{"formula": "NbPt2", "sg": "Immm", "case": "+1.6% biaxial strain in the (001) plane, other dimensions held", "xc": "DFT-r2SCAN", "lowest optical phonon frequency at Γ (imaginary shown as negative) [1/cm]": 95.23}